{"formula": "clean TiN(100) slab", "case": "surface Ti atom (bonded to H and 5 N; 0.1 Å below the adsorbate-free surface's top heavy atom; one of 2 alike) beside intact adsorbed SiH3(NMe2), surface coverage 0.86 nm⁻²", "xc": "r2SCAN on r2SCAN+rVV10 geometries", "Ti Bader charge (ground state) [e]": 1.82, "Bader atomic charge q(Ti) in the core-hole final state, hole charge counted [e]": 1.44}
{"formula": "clean diamond(100)-(2×1) surface with symmetric dimers", "case": "O atom (bonded to Mo, and to C of the surface) of intact adsorbed MoO2Cl2, surface coverage 0.99 nm⁻²", "xc": "PBEsol ΔSCF on r2SCAN+rVV10 geometries", "remark": "not checked against measurements; partly dissociated, with a bond stretched by over 18%", "O 1s binding energy shift relative to O bonded to Mo in gas-phase MoO2Cl2 [eV]": -1.37}
{"formula": "4H-carborundum", "case": "phosphorus–magnesium defect pair (P_C–Mg_Si), on the quasi-cubic site of C and the quasi-cubic site of Si, net spin 3 μB at charge +2 and 2 μB at charge +1", "xc": "HSE06", "remark": "the spin is unsure; such barriers missed their lab check, and real ones can be far lower", "E_b,p (classical, CC diagram, q = +1 before capture) [eV]": 0.06, "non-radiative hole-capture barrier by Marcus theory, starting from charge state +1 [eV]": 0.06}
{"formula": "HfSiO4", "sg": "I41/amd", "case": "W on Hf's site", "xc": "HSE06", "0–0 transition energy for hole capture starting from charge state 0 [eV]": 4.03, "lattice relaxation energy for hole capture by the 0 charge state [eV]": 1.49, "mean energy of the phonons coupled to hole capture by a centre of charge 0 [meV]": 66, "lower bound on the Huang–Rhys factor S for hole capture in charge state 0": 22.6, "classical activation barrier to radiationless hole capture at a centre of charge 0 [eV]": 1.07, "photoluminescence peak energy for radiative recombination of a valence-band hole with the defect in charge state 0 [eV]": 2.53}
{"formula": "Si2N2O", "sg": "Cmc21", "case": "Ni on Si's site, net spin 5 μB at charge +1 and 4 μB at charge 0", "xc": "HSE06", "remark": "the spin is unsure; such values missed their lab check", "0 K emission peak width (FWHM) for capture of a CBM electron by the +1 charge state [eV]": 0.54}
{"formula": "monoclinic hafnium(IV) oxide", "sg": "No. 14", "case": "tungsten–silicon defect pair (W_Hf–Si_Hf), overall spin moment 1 μB when the defect charge is +1, 2 μB when it is 0, metastable arrangement when it is +1", "xc": "HSE06", "remark": "the carrier changes its orbital on the way; the host also self-traps holes; such barriers missed their lab check, and real ones can be far lower", "non-radiative hole-capture barrier by Marcus theory, starting from charge state 0 [eV]": 1.61}
{"formula": "germanium (Ge)", "case": "oxygen–antimony defect pair (O_i–Sb_Ge), at the measured lattice, charge +1, atom: O with 2 Ge at 1.79 to 1.80 Å, part of the defect", "xc": "PBEsol ΔSCF on r2SCAN geometries", "remark": "such values missed their lab check; one k-point can split like atoms by about 0.3 eV", "ΔE_B(O 1s) relative to O_i (q = 0) [eV]": 0.29}
{"formula": "ordered In0.5Ga0.5As", "case": "In PKA, ZB with CuAu ordering, 4 As nearest neighbours, 144-atom cell, 0 K, PKA direction ~3° off [-1-1-1], 67° off the nearest-neighbour bond, straight-line miss distance 2.1 Å at the As atom 4.3 Å ahead, single run at 9.09 eV", "xc": "r2SCAN molecular dynamics", "remark": "may be off, as a trajectory didn't conserve energy well", "distance between the recoiling atom and its original site 73.68 fs into the recoil [angstrom]": 2.42, "distance between the recoiling atom and its original site 113.23 fs into the recoil [angstrom]": 3.18, "distance between the recoiling atom and its original site 165.73 fs into the recoil [angstrom]": 3.67, "distance between the recoiling atom and its original site 248.23 fs into the recoil [angstrom]": 4.02, "distance between the recoiling atom and its original site 375.73 fs into the recoil [angstrom]": 4.17, "distance between the recoiling atom and its original site 563.23 fs into the recoil [angstrom]": 4.91}
{"formula": "interstitial H in the HfSiO4/Si(001) interface region", "case": "0.1 Å into the Si from interface 1, the upper (001) face of Si against HfSiO4, bonded to 1 O at charge +1, bonded to 1 Si at charge -1", "xc": "TASK", "remark": "one site in one model; includes a wider rearrangement of the stack; its rebonding leaves an atom further out short of a bond; not converged with the cell's size; its depth differs with its charge; the same calculation in HSE06 missed its lab check", "effective electron correlation energy, U_eff, of the defect in charge state 0 [eV]": -1.49}
{"formula": "Se-substituted polar orthorhombic ZrO2 (Pca2_1) with Se on 3.12% of the anion sites", "case": "σ = 0, Zr32O62Se2 simulation cell, monodomain, direction 1 = longest axis, direction 3 = +P defined from the fluorite structure", "xc": "r2SCAN", "remark": "not checked against measurements", "stiffness coefficient C11 [GPa]": 337, "stiffness coefficient C22 [GPa]": 328, "stiffness coefficient C33 [GPa]": 328, "stiffness coefficient C23 [GPa]": 118, "stiffness coefficient C13 [GPa]": 98, "stiffness coefficient C12 [GPa]": 146}
{"formula": "α-cristobalite SiO2(101) with 4.9 single silanols per nm²", "case": "reaction O-Zr(NMe2)(OH)2* + H2O → O-Zr(OH)3* + HNMe2 (co-reactant's ligand exchange; following O-H* + Zr(NMe2)4 → O-Zr(NMe2)3* + HNMe2 and then O-Zr(NMe2)3* + H2O → O-Zr(NMe2)2(OH)* + HNMe2 and then O-Zr(NMe2)2(OH)* + H2O → O-Zr(NMe2)(OH)2* + HNMe2; the grafted Zr is bonded to one O and one OH of the surface), 1.63 nm² cell", "xc": "r2SCAN+rVV10", "remark": "this method missed its lab check on barriers", "intrinsic activation energy (adsorbed state to transition state) [eV]": 0.36, "barrier height measured from the separated reactants [eV]": -0.52, "reverse barrier height measured from the adsorbed product state [eV]": 1.08, "effective activation barrier E_eff (maximum height of any state above any preceding state, desorption included) [eV]": 1.06}
{"formula": "2H-MoSe2:V (P63/mmc, [V] = 6.7×10²⁰ cm⁻³, 4.17% of Mo sites)", "case": "layered bulk, neutral dopants in a periodic supercell, undoped r2SCAN+rVV10 lattice parameters, without SOC", "xc": "HSE06 on r2SCAN+rVV10 geometries", "remark": "not checked against measurements; the sampled k-points may miss some valleys", "depth of the Fermi level below the VBM (pristine host, same hole density, compensating jellium) [eV]": 0.320}
{"formula": "β-Si3N4(0001) with surface densities of 6.0 NH2/nm² and 6.0 NH/nm²", "case": "etch step (*N)2(*NH)Si(NH2) + HF(g) + HF(g) → (*N)2(*NH)SiF + HF(g) + NH3(g) (HF replacing NH2, with a second HF as the proton's relay), in-plane supercell area: 1.50 nm2", "xc": "ωB97M-V//r2SCAN+rVV10", "remark": "not checked against measurements; a proton is already shared or passed in the adsorbed state", "coadsorption energy of the two molecules before reaction (negative = bound) [eV]": -1.42}
{"formula": "an adlayer of MoO3 on Mo(111)", "case": "1.2 nm² cell", "xc": "optB88-vdW//rev-vdW-DF2", "remark": "not checked against measurements; at best metastable in rev-vdW-DF2", "E_ads per adsorbate at 5.0 nm⁻² (average, negative = bound) [eV]": -6.07}
{"formula": "ordered Sc0.125Al0.875N", "sg": "No. 8", "case": "gold at the aluminum position (Au_Al), chemically ordered alloy, host site 2a with 4-fold N coordination, d_avg = 1.91 Å, in the growth limit that most favors the defect, μ_Au = 0 eV and μ_Al = -2.23 eV vs. the elements", "xc": "r2SCAN with HSE06 band edges", "remark": "the host itself is unstable; the chemical potentials are unsure; the defect may not keep this charge in a larger cell; an unsure finite-size correction; not checked against measurements", "energy of formation for net charge +3 with the electron chemical potential at the VBM [eV]": 3.93}
{"formula": "amorphous InGaZnO4", "case": "O atom (bonded to 1 In, 1 Ga and 2 Zn; 3.51 Å from the defect) at interstitial H (charge +1; as a hydroxyl; nearest metals Zn at 2.6 Å, In at 2.6 Å, Ga at 2.6 Å, In at 2.7 Å and Zn at 2.8 Å)", "xc": "HSE06 on r2SCAN geometries", "remark": "such values missed their lab check; a learned potential made the glass; includes a lasting rearrangement of the glass", "¹⁷O C_Q [MHz]": 3.29}
{"formula": "bare rutile GeO2(110)", "case": "reaction Ge* + 2 AlCl3(g) → [2 Al in Ge's place, with 2 Cl adsorbed]* + GeCl4(g) at a top Ge atom (originally bonded to 5 O), 1.43 nm² cell", "xc": "r2SCAN+rVV10", "remark": "not checked against measurements; sensitive to the slab's thickness; the new atom lies far from the old one's site", "energy of reaction for the conversion [eV]": -4.91}
{"formula": "monoclinic zirconium(IV) oxide", "sg": "No. 14", "case": "hafnium–carbon defect pair (Hf_Zr–C_O), charge +3, spin 1/2, on the O site with 3 Zr at a mean 2.09 Å, about C1 symmetry, nucleus: O with 1 C at 1.38 Å and 2 Zr at 2.21 to 2.22 Å, 1.38 Å from the atom with the most spin", "xc": "DD-PBE0 on HSE06 geometries", "¹⁷O isotropic hyperfine coupling constant [MHz]": -10.3, "¹⁷O dipolar hyperfine coupling T (A∥ = a_iso + 2T) [MHz]": -18.6, "C_Q(¹⁷O) [MHz]": -7.20, "Voronoi spin population of the atom [electrons]": 0.107}
{"formula": "bare (111)-oriented platinum surface", "case": "ordered monolayer of C6H6O (R-OH → RO* + ½ H2, R = phenyl), molecules packed at 4.28 per nm², 2 to a cell", "xc": "rev-vdW-DF2", "avg. no. of bonds to substrate [per molecule]": 1.5, "mean d(O_mol–Pt_surf) [angstrom]": 2.08, "C–Pt adsorption bond length (C of the molecule, Pt of the surface) [angstrom]": 2.17}
{"formula": "beryllium-doped ZrO2 in the polar Pca2_1 phase, Be on 3.12% of cation sites with compensating V_O on 1.56% of O sites", "case": "polar-phase (001) in-plane lattice, ε_∥ = -2%, this phase in its lowest-energy epitaxial orientation, single quasirandom Zr31BeO63 supercell", "xc": "r2SCAN+rVV10", "remark": "not checked against measurements", "shortest lattice parameter of the pseudocubic cell [angstrom]": 4.976, "intermediate axis length of the pseudocubic unit cell [angstrom]": 5.164, "pseudocubic long-axis length [angstrom]": 5.265}
{"formula": "FE Hf0.5Zr0.5O2(001) (Pca2_1) between (001)-oriented nickel plates with no voltage across them", "case": "single-domain ordered-alloy slab with 10 cation planes, face-centered cubic nickel strained to match it, abrupt contacts, P = 0 for cubic fluorite, planes indexed in the direction of P", "xc": "r2SCAN+rVV10", "remark": "not checked against measurements", "mean cation Bader charge q_Bader in cation plane 7 [e]": 2.67, "mean cation Bader charge q_Bader in cation plane 8 [e]": 2.67, "mean cation Bader charge q_Bader in cation plane 9 [e]": 2.67, "mean cation Bader charge q_Bader in cation plane 10 [e]": 2.42}
{"formula": "O vacancy next to 2 substitutional N on 2 neighboring O sites, near the interface of amorphous HfO2 on amorphous In2O3", "case": "depth in a-HfO2 = 0.0 Å, relative to interface 1", "xc": "HISS", "remark": "one site in one model; a lower state of another sort isn't counted; a lower structure may be missing; involves a charge at which two N have bonded as N2 or its anion; the defect moves or rebonds away from this site; an unsure charge correction; its depth differs with its charge; not checked against measurements", "defect passivation energy versus isolated N2 and O2 molecules, negative if exothermic, E_F at mid-gap of amorphous In2O3 [eV]": 3.52}
{"formula": "OH-containing amorphous SiO2 (OH/Si molar ratio 1/6, cell composition Si36O75H6)", "case": "reaction Si-OH + CH3OH → Si-OCH3 + H2O of one molecule with one Si-OH bond, at one 1.61 Å bond picked as typical, with the attacked Si bonded to 4 O, and the leaving O to 1 H and 1 Si at an angle of 123° to the bond, at the transition state", "xc": "r2SCAN+rVV10", "remark": "the glass is a bond-switching model", "imaginary-mode wavenumber with the rest of the host held rigid [1/cm]": 829, "Si–O distance (attacked atom to leaving atom) [angstrom]": 1.91, "distance of the molecule's oxygen atom from the attacked silicon atom [angstrom]": 1.75, "O–H distance (O from the molecule, H the transferred atom) [angstrom]": 1.11, "d(O_leaving–H_transferred) [angstrom]": 1.36}
{"formula": "saddle-point geometry for C migrating into the stepped Rh(211) surface", "case": "C areal density 1.4 × 10¹⁴ cm⁻², lowest-energy subsurface site no deeper than 2.15 Å ↔ lowest-energy site at 2.15–4.3 Å depth", "xc": "rev-vdW-DF2", "Δr_max (host atoms) [angstrom]": 0.32, "energy cost of distorting the host lattice [eV]": 1.42}